Calculated properties

an In vacancy near the interface of HfO2 on In-terminated InAs(001), 3.5 Å into the InAs from interface 2, the lower cation-terminated (001) face of InAs against HfO2, at a site bonded to 4 As by hybrid DFT (HSE06) (remark: one site in one model; one charge is only metastable; the defect moves or rebonds away from this site; not converged with the cell's size; this method missed its lab check) → defect transition level (+1/-1) above EV of InAs 0.62 eV, Ec − E(+1/-1), InAs -0.37 eV, ε(+1/-1) − E_VBM, a-HfO₂ 2.73 eV, trap depth below the conduction band of amorphous HfO₂, +1/-1 transition 2.82 eV
arsenic vacancy (V_As) close to the interface of indium-terminated InAs(001) with Al₂O₃, interface 1 (Al₂O₃ on the upper cation-terminated (001) face of InAs), 2.0 Å into InAs, bonded to 4 In by hybrid DFT (HSE06) (remark: one site in one model; a nearby site is lower; a lower state of another sort isn't counted; includes a wider rearrangement of the stack; the defect moves or rebonds away from this site; not converged with the cell's size; this method missed its lab check) → defect transition level (+3/+1) above EV of InAs 0.21 eV, Ec − E(+3/+1), InAs 0.04 eV, ε(+3/+1) − E_VBM, a-Al₂O₃ 2.55 eV, trap depth below the conduction band of amorphous Al₂O₃, +3/+1 transition 2.89 eV